Formula & Symmetry & Case & Method & Remark & E_form [eV atom⁻¹] \\
\hline
Ba1 K1 Sb1 & F-43m & - & RPA@r2SCAN & - & -0.91 \\
C1 Lu4 S3 & Cmmm & - & DFT (PBEsol) & - & -1.70 \\
Pt2NiAl3 & R3m & - & DFT (r2SCAN) & - & -0.71 \\
As1 Bi1 Ge6 & R3m & - & DFT (PBEsol) & - & 0.24 \\
Cu1 O4 Sc2 & I4/mmm & - & hybrid DFT (HSE06) & doubtful: it includes the strain energy of another functional's geometry & -2.63 \\
ordered SnS0.5Te0.5 & P4/mmm & - & rev-vdW-DF2 & - & -0.35 \\
Hf1 Li4 Na4 O8 Sn1 & P-1 & - & LAK & doubtful: it includes the strain energy of another functional's geometry & -2.31 \\
Hf4Co2NiIr & Pmm2 & - & DFT (PBEsol) & - & -0.57 \\
Ba7 C2 Y3 & Cmmm & - & hybrid DFT (HSE06) & doubtful: it includes the strain energy of another functional's geometry & 0.65 \\
Mn5 Ta4 Ti1 & P4/mmm & - & PET-OMat-S (machine-learned potential) & - & -0.30 \\
Cs3 F6 Lu1 & Fm-3m & - & WC & - & -3.25 \\
Ga1 Pt2 & P6_3/mmc & - & DFT (r2SCAN) & - & -0.53 \\
Os4Pt5 & I4/mmm & - & r2SCAN+rVV10 & - & 0.08 \\
Co2InGe & Fm-3m & - & rSCAN & doubtful: it includes the strain energy of another functional's geometry & 0.18 \\
Al1 Bi1 Cd2 O6 & R3 & - & SevenNet-0 (machine-learned potential) & - & -1.44 \\
C1 Na1 O5 Pu1 & P6_3/mmc & - & DFT (r2SCAN) & - & -2.39 \\
Ag2 Cd1 Ge1 S1 Te3 & Cm & Cm-type order, 50% pairs of dissimilar atoms & DFT (r2SCAN) & - & -0.25 \\
Pd7 Pt1 Re1 & Imm2 & - & PET-OMat-S (machine-learned potential) & - & -0.03 \\
ZrTaSiGe & Pmmm & - & revTPSS & - & -0.45 \\
C18H12N4 & P-1 & - & rVV10 & - & 0.02 \\
Cr3In & Pm-3n & - & SevenNet-0 (machine-learned potential) & - & 0.35 \\
Ru1 Ta1 & P4/nmm & - & PET-OMat-S (machine-learned potential) & - & -0.17 \\
LiCuSnTe3 & P21/m & - & hybrid DFT (HSE06) & doubtful: it includes the strain energy of another functional's geometry & -0.36 \\
SrIn & P63/mmc & - & MS1 & - & -0.36 \\